Computed values

With PBE0@PBE, we obtain for a neutral Nb monovacancy (V_Nb) in NbSbO5 (space group Cc) (28-atom simulation cell) a calculated energy gap between occupied and unoccupied states of 2.209 eV, a net spin magnetization integrated over the cell of 5 μ_B and a max. atomic spin moment m_s of 0.878 μ_B.
Calculations on a neutral Si monovacancy (V_Si) in ordered Si0.5Ge0.5 (space group Imm2) (32-atom simulation cell) with GGA-PBEsol yield a calculated energy gap between occupied and unoccupied states of 0.000 eV.
Calculations on neutral interstitial H (H_i) in 2H delafossite AgAlO2 (32-atom simulation cell) with HSEsol yield a calculated energy gap between occupied and unoccupied states of 0.000 eV.
Calculations on a neutral Ga interstitial in In3Ga2AlAs6 (space group P3m1) (36-atom cell) with GGA-PBEsol yield a calculated energy gap between occupied and unoccupied states of 0.000 eV.
Calculations on Ge substituting for In in InN (space group F-43m) (1 in 16) with PW91 yield a calculated energy gap between occupied and unoccupied states of 0.000 eV.
With rev-vdW-DF2, we obtain for Se-site P (P_Se) in WMo3Se2Te6 (space group P-6m2) (1-in-6 replacement) a calculated energy gap between occupied and unoccupied states of 0.000 eV.
Calculations on P substituting for Ge (site 1 of 3) in Sn5SiGe6 (space group P31m) (1 in 18) with r2SCAN+D3(BJ) yield a calculated energy gap between occupied and unoccupied states of 0.000 eV.
Calculations on a neutral Ge monovacancy (V_Ge) (site 5 of 7) in Ge7Si5 (space group P3m1) (48-atom simulation cell) with r²SCAN yield a calculated energy gap between occupied and unoccupied states of 0.000 eV.
Calculations on Ga substituting for Mg in MgNi2O4 (space group I41/a) (1 in 4) with GGA-PBE yield a calculated energy gap between occupied and unoccupied states of 0.000 eV.
With HSEsol, we obtain for a neutral O interstitial (O_i) in SiO2 (space group P6_322) (36-atom simulation cell) a calculated energy gap between occupied and unoccupied states of 3.398 eV, a net spin magnetization integrated over the cell of 2 μ_B and a max. atomic spin moment m_s of 1.543 μ_B.
Calculations on CdAl2SnO6 (space group P-3m1) with r2SCAN+D3(BJ) yield a calculated energy gap between occupied and unoccupied states of 0.000 eV.
With HSE, we obtain for Bi substituting for S (site 1 of 2) in Hg2SSe (space group P3m1) (1 in 8) a calculated energy gap between occupied and unoccupied states of 0.000 eV.